With DFT-r2SCAN, we obtain for tetragonal Li₃AgSr₄As₄ in I4̄2m (remark: doubtful) a CBM effective mass of 0.32 m₀.
With DFT (LDA), we obtain for MgGeN2 in P3m1 (remark: doubtful: the gap is so narrow that the bands may be inverted) a CBM effective mass of 0.12 m₀.
Calculations on SrSiP2 in I-42d with HISS (remark: doubtful) yield a CBM effective mass of 0.55 m₀.
Calculations on rhombohedral Sc₃InAlN₅ in R3m with DFT-PBEsol yield a CBM effective mass of 0.45 m₀.
With DFT-HSE06, we obtain for In2GeS in I-42d a CBM effective mass of 0.05 m₀.
With GLLB-SC, we obtain for tetragonal GaPSe₄ in P4̄2c a CBM effective mass of 0.93 m₀.
Calculations on orthorhombic MgHgS₂ in Pmc2₁ with GLLB-SC yield a CBM effective mass of 0.23 m₀.
With TASK, we obtain for rhombohedral Ga₂AlB₂As₅ in R3m a CBM effective mass of 0.22 m₀.
With DFT-r2SCAN, we obtain for monoclinic SrZnSb in C2/m a CBM effective mass of 0.36 m₀.
Calculations on trigonal MnPd₂O₆ in P3̄1m with rVV10 yield a CBM effective mass of 0.69 m₀.
Calculations on monoclinic Mg₂HfTiN₄ in P2/m with MN15-L (remark: doubtful) yield a CBM effective mass of 0.42 m₀.
Calculations on trigonal Y₂Se₂Te in P3̄m1 with r2SCAN-L yield a CBM effective mass of 0.46 m₀.
With DFT-r2SCAN, we obtain for hexagonal KIF₂ in P6₃/mmc a CBM effective mass of 0.84 m₀.
Calculations on trigonal Rb₂NaRhI₆ in P3̄m1 with TASK (remark: doubtful) yield a CBM effective mass of 1.06 m₀.
With DFT (LDA), we obtain for trigonal HfSn₃S₇Se in P3m1 a CBM effective mass of 0.51 m₀.
Calculations on rhombohedral NaLuPoTe in R3m (1:1 superlattice) with MS0 yield a CBM effective mass of 0.43 m₀.
Calculations on rhombohedral ScBiSb₂Te₆ in R3m with DFT (LDA) (remark: doubtful) yield a CBM effective mass of 0.51 m₀.
Calculations on orthorhombic GaAlB₂As₄ in Amm2 with OFR2 (remark: doubtful) yield a CBM effective mass of 0.23 m₀.
With r2SCAN+D3(BJ)-ATM, we obtain for Be2CdZnO4 in P3m1 a CBM effective mass of 0.40 m₀.
With DFT-r2SCAN, we obtain for rhombohedral CaGa₂P₂O₇ in R32 a CBM effective mass of 1.10 m₀.
Calculations on monoclinic AgScSO₅ in C2/c with r2SCAN-L yield a CBM effective mass of 0.62 m₀.
Calculations on tetragonal NaKPdH₂ in I4mm with DFT-r2SCAN yield a CBM effective mass of 0.24 m₀.
Calculations on rhombohedral Rb₂AuCl in R3̄m with SG4 yield a CBM effective mass of 0.44 m₀.
Calculations on MgCd2HgSSe3 in Pm with SG4 yield a CBM effective mass of 0.07 m₀.
Calculations on Cs2Li2SSe in P4mm with DFT-PBEsol (remark: doubtful) yield a CBM effective mass of 0.62 m₀.
With DFT-r2SCAN, we obtain for monoclinic Bi₂InTe₄Cl in C2/m a CBM effective mass of 0.26 m₀.
With mTASK, we obtain for cubic MgTiIrGa in F4̄3m a CBM effective mass of 1.31 m₀.
With mTASK, we obtain for B2Al4P5As in P3m1 a CBM effective mass of 0.21 m₀.
With DFT-PBEsol, we obtain for tetragonal Cs₂MoOBr₅ in I4mm a CBM effective mass of 1.32 m₀.
With r2SCAN+D3(BJ), we obtain for monoclinic In₄TeSe₂S in Cm a CBM effective mass of 0.14 m₀.
With rVV10, we obtain for trigonal Li₃PO₄ in P3̄m1 a CBM effective mass of 0.63 m₀.
With DFT-r2SCAN, we obtain for orthorhombic KGeO₂H in Cmcm a CBM effective mass of 0.95 m₀.